Calculated properties

crystal & space group & theory & result \\
\hline
orthorhombic NaYFe$_{2}$O$_{6}$ & Pmn2$_{1}$ & r²SCAN+U & largest atomic magnetic moment 3.67 μB; saturation magnetic polarisation J$_{s}$ 0.89 T; modulus of the electron spin polarization P(E$_{F}$) 100 %; energy gain of the FM state over the most stable alternative spin configuration 4 meV per magnetic atom \\
orthorhombic CsNiInF$_{6}$ & Imma & r²SCAN+U & largest atomic magnetic moment 1.74 μB; saturation magnetic polarisation J$_{s}$ 0.00 T; energy gain of the FM state over the most stable alternative spin configuration -14 meV per magnetic atom \\